compound & case & functional & remark & result \\
\hline
CH$_{3}$N(CH$_{3}$)NH on the Hf/N-terminated (100) surface of HfN & - & optB88-vdW//rev-vdW-DF2 & the same calculation in rev-vdW-DF2 missed its lab check; the program warned about an electronic state & formation energy (against CH4(g), NH3(g) and H2(g)) 1.27 eV \\
star-C4 adsorbed on Ru(0001) & star-C4: three bare carbon atoms around a fourth & optB88-vdW//rev-vdW-DF2 & the same calculation in rev-vdW-DF2 missed its lab check & formation energy (against CH4(g) and H2(g)) 6.28 eV \\
atomic H adsorbed on Mo(110) precovered with 2.3 PhEt per nm² & 1.75 nm² cell, PhEt: ethylbenzene & r2SCAN+rVV10//rev-vdW-DF2 & the same calculation in rev-vdW-DF2 missed its lab check on clean surfaces & formation energy (against H2(g)) -0.79 eV \\
N on O's site in amorphous In-Ga oxide (In:Ga = 2:1) & at an O site originally bonded to In at 2.08 Å, In at 2.14 Å, In at 2.15 Å, In at 2.40 Å, Fermi level at the conduction band minimum, against ½N2 and ½O2 & r2SCAN & a learned potential made the glass; not checked against measurements, and a related check on crystals missed; a single hole may be bound too weakly; one site in one model & formation energy (charge 0) 4.78 eV \\